DFT results

r²SCAN+rVV10 run on orthorhombic Ga1 Ge2 Pd8 (space group Immm) finished: heat of formation = -0.5 eV per atom
N12 run on rhombohedral Ge4 Sn3 (space group R-3m), As-for-Ge substitution (site 2 of 4), 1 in 24 finished: N(E) within ~0.4 eV of EF = 0.133 states/eV per atom
DFT (LDA) run on cubic Ga1 Mn1 Rh2 (110) surface (space group Fm-3m), 6.3 Å film finished: magnetization M = 1.0 μB per atom
DFT-r2SCAN run on rhombohedral Co2 Sn4 Zn1 (10-11) surface (space group R-3m), 7.2 Å film finished: work function = 4.5 eV
DFT-r2SCAN run on tetragonal Fe1 Nb1 Ni2 (100) surface (space group I4/mmm), 3.6 Å film finished: work function = 4.2 eV
DFT (LDA) run on Zr2NiGeSi (space group C2/m) finished: N(E) within ~0.4 eV of EF = 0.554 states/eV per atom
DFT-r2SCAN run on CuZnRhO4 (space group Imma) finished: unit cell dimension a = 5.716 Å, unit-cell parameter b = 6.014 Å, c = 8.816 Å
N12 run on tetragonal Ag1 Al2 Cu1 Te4 (100) surface (space group I-42m), 9.1 Å film finished: electron affinity χ = 4.0 eV
PET-MAD-S 1.6 (machine-learned potential) run on cubic Li2 Na1 Sb1 (110) surface (space group Fm-3m), 21.5 Å film finished: surface energy = 0.6 J m-2
PET-OMat-S (machine-learned potential) run on CoAg2Al2 (space group I4mm) finished: GH = 34.23 GPa, Hill-averaged Young's modulus = 92.82 GPa, elastic stiffness c11 = 139.6 GPa, elastic stiffness c12 = 94.19 GPa, elastic stiffness c13 = 99.41 GPa, elastic stiffness c33 = 110.8 GPa
HSEsol run on tetragonal Ag2 Sc1 Y3 (101) surface (space group P4/mmm), 13.6 Å film finished: calculated band gap Eg = 0.0 eV
DFT-PBEsol run on monoclinic C3 La2 Mo1 W1 (space group Cm) finished: heat of formation = -0.2 eV per atom
r²SCAN-L run on B11 TiAu (space group P4/nmm), Bi-for-Ti substitution, 1 in 16 (remark: doubtful: it includes the strain energy of another functional's geometry) finished: substitution energy E_sub = 1.9 eV
DFT-r2SCAN run on tetragonal Ca2 Ge2 Ni1 Rh1 (space group P-4m2), Fe-for-Rh substitution, 1 in 4 finished: substitution energy E_sub = 0.9 eV
DFT-r2SCAN run on double perovskite Ba₂CaReO₆ (100) surface (space group I4/m), 8.8 Å film finished: N(E) within ~0.2 eV of EF = 0.505 states/eV per atom
sX-LDA run on tetragonal Be1 Br4 Cu2 (100) surface (space group I-42m), 14.0 Å film finished: VBM depth below vacuum = 7.7 eV
DFT-PBEsol run on tetragonal Pd5 Ta1 Zn4 (110) surface (space group P4/mmm), 4.0 Å film finished: work function = 4.6 eV
DFT-r2SCAN run on tetragonal In1 Ir2 U2 (100) surface (space group P4/mbm), 3.8 Å film (remark: doubtful: it includes the strain energy of another functional's geometry) finished: surface energy = 1.6 J m-2
DFT-r2SCAN run on Ba2Mn2As2O (space group C2/m) finished: max. atomic spin moment ms = 3.821 μ_B
DFT-r2SCAN run on Ba2NiOsO6 (space group Fm-3m), Rb substituting for Ba, 1 in 8 finished: substitution energy E_sub = 3.7 eV
DFT-HSE06 run on orthorhombic Ge1 La1 N1 Ru2 (100) surface (space group Cmcm), 7.9 Å film (remark: doubtful: it includes the strain energy of another functional's geometry) finished: surface energy = 1.8 J m-2
r²SCAN+D3(BJ) run on niobium gallium carbide MAX phase (space group P6₃/mmc) finished: N(E) within ~0.4 eV of EF = 0.374 states/eV per atom
HISS run on orthorhombic Cu1 Li5 (space group Amm2) (remark: doubtful: it relaxed to a cell whose proportions differ from the given one's by over 8%) finished: N(E) within ~0.4 eV of EF = 0.327 states/eV per atom
DFT-r2SCAN run on trigonal As1 C1 Nb1 Ti1 (space group P-3m1), neutral C antisite on the As site, 32-atom cell finished: N(E) within ~0.4 eV of EF = 0.293 states/eV per atom